First-principles data

| Compound | System | Theory | Result |
|---|---|---|---|
| otherwise H-terminated 4H-SiC(000-1) | reaction SiCl2(g) + CH3* → CH2(SiHCl2)* (insertion in a surface bond) at a surface C atom, a neighbouring C bears H, 0.98 nm² cell | r2SCAN+rVV10 | Si-C distance at the transition state (a bond that the reaction forms) 2.30 Å; Si-H distance at the transition state (a bond that the reaction forms) 1.48 Å; C-H distance at the transition state (a bond that the reaction breaks) 1.81 Å; lower bound on the transition state's imaginary frequency 1107 cm-1 |
| (0001)-oriented α-quartz (SiO2) with 9.7 × 10¹⁴ geminal surface hydroxyls per cm² | etch step (*O)2SiF2 + CF2(g) → (*O)SiF2-CF2-*O (CF2 inserting into the Si-O back bond), 1.44 nm² cell | r2SCAN+rVV10 | Si-C distance at the transition state (a bond that the reaction forms) 1.85 Å; O-C distance at the transition state (a bond that the reaction forms) 1.82 Å; Si-O distance at the transition state (a bond that the reaction breaks) 1.93 Å; lower bound on the transition state's imaginary frequency 226 cm-1 |